Simulation summary

Crystal & System & Method & Remark & Result \\
\hline
added carbon atom in amorphous Ta36Si14N50 & in one cell, at the most stable site, with nearby atoms Si 1.91, Ta 2.08, Ta 2.15, Ta 2.28 Å away, without zero-point energy & PBEsol on rescaled r2SCAN geometries & not checked against measurements; a cell of the glass isn't fully settled; a most stable site has a host atom moved to another place, and a lower one may have been missed; a learned potential made the glass & E_s at the most stable site per atom (diamond reference) 0.28 eV \\
added boron atom in amorphous TaN & one supercell, lowest-energy site, neighbors Ta 2.13, Ta 2.14, Ta 2.20, Ta 2.27, Ta 2.31, Ta 2.42 Å, no zero-point energy & RPBE on rescaled r2SCAN geometries & not checked against measurements; the glass itself settled at a site, which makes this unsure; a most stable site has a host atom moved to another place, and a lower one may have been missed; a learned potential made the glass & solution energy per solute atom at the energetically preferred site, with respect to α-rhombohedral boron -0.75 eV \\
added chlorine atom in amorphous Ti35Al15N50 & in one cell, at the most stable site, with nearby atoms Al 2.47, Ti 2.47, Ti 2.57, Al 2.74, N 2.79, N 2.83 Å away, without zero-point energy & RPBE on rescaled r2SCAN geometries & not checked against measurements; the glass itself settled at a site, which makes this unsure; a cell of the glass isn't fully settled; a most stable site has a host atom moved to another place, and a lower one may have been missed; a learned potential made the glass & solution energy E_sol at the lowest-energy site (per atom, referenced to Cl2 gas) -1.41 eV \\
added sulfur atom in amorphous TaN & in one cell, at the most stable site, with nearby atoms Ta 2.49, Ta 2.56, Ta 2.56, Ta 2.57, Ta 2.58, N 2.84, N 2.86, Ta 3.13 Å away, without zero-point energy & RPBE on rescaled r2SCAN geometries & not checked against measurements; a cell of the glass isn't fully settled; a most stable site has a host atom moved to another place, and a lower one may have been missed; a learned potential made the glass & solution energy E_sol at the lowest-energy site (per atom, referenced to triplet S2 gas) -1.05 eV \\